DFT results

| Compound | Symmetry | Case | Theory | Remark | Result |
|---|---|---|---|---|---|
| orthorhombic Y3Bi5O8I4Br4 | Cmm2 | - | r²SCAN+rVV10 | - | shear modulus G 25 GPa; Young's modulus 63 GPa |
| hexagonal MnCr2N3 | P6322 | - | DFT (r2SCAN) | - | maximum local magnetic moment 3.44 μ_B; saturation magnetic polarisation Js 0.22 T; magnitude of the spin polarisation P at the Fermi energy 100 % |
| Hf3SnO7 | Pca21 | Sc on Hf's site | a hydrogen-like model (on r²SCAN+rVV10's band mass) | a hydrogen-like estimate | acceptor transition level of the dopant relative to the valence-band maximum 0.06 eV; energy separation between the deepest defect level and the nearest band edge 0.06 eV |
| triclinic NbIn31Sn15SbTe16 | P1 | - | r²SCAN+rVV10 | the magnetic order is undecided | maximum local magnetic moment 1.67 μ_B; saturation magnetic polarisation Js 0.00 T; magnitude of the spin polarisation P at the Fermi energy 0.00 %; magnetic energy difference ΔE = E_other − EFM (lowest-energy other order) -1 meV per magnetic atom |
| triclinic CrZr30TiO15N33 | P1 | - | DFT (r2SCAN) | - | V/N 12.9 A^3/atom |
| monoclinic Mn4GaAl5 | C2/m | - | DFT (r2SCAN) | - | ΔEf -0.21 eV per atom |
| cubic MgIn3Te4 | Pm-3m | - | DFT (r2SCAN) | - | ΔEf -0.52 eV per atom |
| trigonal YAlAs2 | P3m1 | - | hybrid DFT (HSE06) | - | theoretical energy band gap 0.95 eV |